* HfZr2 (P6/mmm), (10-11) surface, 10.0 Å film: r²SCAN mean NN distance 2.912 Å, separation of the film's two opposite outermost atomic planes 8.369 Å, minimum atomic pair distance r_min 2.867 Å
* monoclinic Mo1 O4 Zn1 (C2/c), ultrathin sheet, 1-layer slab: r2SCAN+rVV10 mean NN distance 1.829 Å, geometric thickness (center to center of the outermost atoms) 4.437 Å, a-axis length 4.740 Å, length of lattice vector b 4.804 Å
* monoclinic Co1 Ru1 Si2 (P21), (100) surface plane, d_slab = 9.1 Å: GGA-PBEsol mean NN distance 2.301 Å, separation of the film's two opposite outermost atomic planes 7.937 Å, minimum atomic pair distance r_min 2.282 Å
* Ta3WMo8 (Immm), (001) surface, 14.3 Å film: r²SCAN mean NN distance 2.662 Å, separation of the film's two opposite outermost atomic planes 12.80 Å, minimum atomic pair distance r_min 2.439 Å
* ScHfIrPd (F-43m), (110) surface, 9.2 Å film: r²SCAN mean NN distance 2.713 Å, separation of the film's two opposite outermost atomic planes 7.195 Å, minimum atomic pair distance r_min 2.604 Å
* CaScAuTe3 (P21/m), (010) surface, 10.3 Å film: GGA-PBEsol mean NN distance 2.790 Å, separation of the film's two opposite outermost atomic planes 9.944 Å, minimum atomic pair distance r_min 2.637 Å
* monoclinic Bi2 In3 Sr2 (C2/m), (100) surface plane, d_slab = 11.2 Å: r²SCAN mean NN distance 3.206 Å, separation of the film's two opposite outermost atomic planes 9.606 Å, minimum atomic pair distance r_min 3.076 Å
* tetragonal ordered MoGe0.5Si1.5 (P4mm), (110) surface plane, d_slab = 9.1 Å: r²SCAN mean NN distance 2.536 Å, separation of the film's two opposite outermost atomic planes 7.199 Å, minimum atomic pair distance r_min 2.489 Å
* hexagonal Mo1 N3 Ta2 (P-6m2), (11-20) surface plane, d_slab = 4.4 Å: r²SCAN mean NN distance 2.078 Å, separation of the film's two opposite outermost atomic planes 2.769 Å, minimum atomic pair distance r_min 2.025 Å
* tetragonal Mn1 N2 Ni1 (I-42d), (110) surface plane, d_slab = 6.0 Å: r²SCAN mean NN distance 1.751 Å, separation of the film's two opposite outermost atomic planes 4.742 Å, minimum atomic pair distance r_min 1.643 Å
* trigonal As1 Cl1 Se1 (P3m1), ultrathin sheet, 2 monolayers: r2SCAN+D3(BJ) mean NN distance 2.621 Å, geometric thickness (center to center of the outermost atoms) 9.226 Å, average spacing between neighboring layers 6.140 Å
* hexagonal As1 Au1 La1 (P63/mmc), (11-20) surface plane, d_slab = 8.8 Å: GGA-PBEsol mean NN distance 2.760 Å, separation of the film's two opposite outermost atomic planes 6.973 Å, minimum atomic pair distance r_min 2.470 Å
* tetragonal Mo1 Sb1 Ti2 (P4/mmm), (110) surface plane, d_slab = 9.6 Å: r²SCAN mean NN distance 2.672 Å, separation of the film's two opposite outermost atomic planes 8.174 Å, minimum atomic pair distance r_min 2.564 Å
* triclinic Ag5 In4 (P-1), (010) surface plane, d_slab = 9.1 Å: r²SCAN mean NN distance 2.882 Å, separation of the film's two opposite outermost atomic planes 8.403 Å, minimum atomic pair distance r_min 2.863 Å
* VW, (001) film, about 9 Å thick ({110} on the underlying cubic axes), with Ti for the outermost V: GGA-PBEsol mean NN distance 2.627 Å, geometric thickness (center to center of the outermost atoms) 6.590 Å, dNN between a substituted site and the rest of the film 2.640 Å
* rhombohedral Ca2 Ga2 Sr1 Zn2 (R-3m), (11-20) surface plane, d_slab = 4.5 Å: r²SCAN mean NN distance 2.731 Å, separation of the film's two opposite outermost atomic planes 3.123 Å, minimum atomic pair distance r_min 2.419 Å
* CaSnO3 (R-3), (11-20) surface, 8.3 Å film: HSE mean NN distance 2.067 Å, separation of the film's two opposite outermost atomic planes 7.344 Å, minimum atomic pair distance r_min 1.952 Å
* tetragonal La1 Mg5 Y2 (I4/mmm), (100) surface plane, d_slab = 10.6 Å: r²SCAN mean NN distance 3.197 Å, separation of the film's two opposite outermost atomic planes 8.238 Å, minimum atomic pair distance r_min 3.116 Å
* AuIn (P63/mmc), (10-10) surface, 3.7 Å film: r²SCAN mean NN distance 2.775 Å, separation of the film's two opposite outermost atomic planes 2.130 Å, minimum atomic pair distance r_min 2.775 Å
* CaCu2S2 (P-3m1), (11-20) surface, 3.8 Å film: HSE mean NN distance 2.345 Å, separation of the film's two opposite outermost atomic planes 2.107 Å, minimum atomic pair distance r_min 2.250 Å
* orthorhombic Ag1 Au2 Ca2 In3 Y1 (Amm2), (010) surface plane, d_slab = 13.5 Å: r²SCAN mean NN distance 2.917 Å, separation of the film's two opposite outermost atomic planes 12.16 Å, minimum atomic pair distance r_min 2.825 Å
* tetragonal Ir5 Sc4 Y1 (P4/mmm), (101) surface plane, d_slab = 9.5 Å: r²SCAN mean NN distance 2.653 Å, separation of the film's two opposite outermost atomic planes 8.442 Å, minimum atomic pair distance r_min 2.542 Å
* Ag3AuS2 (Ibam), (010) surface, 19.0 Å film: HSE mean NN distance 2.473 Å, separation of the film's two opposite outermost atomic planes 17.05 Å, minimum atomic pair distance r_min 2.360 Å
* trigonal In6 Pt1 Sr2 (P-3m1), (0001) surface plane, d_slab = 12.6 Å: r²SCAN mean NN distance 2.902 Å, separation of the film's two opposite outermost atomic planes 10.06 Å, minimum atomic pair distance r_min 2.738 Å